Simulation summary

| crystal | functional | remark | work of separation [J m⁻²] |
|---|---|---|---|
| Pt(100) (Fm-3m) grown on PdS(001) (P42/m) | r2SCAN+rVV10 | this method failed a lab check: work of separation | 2.57 |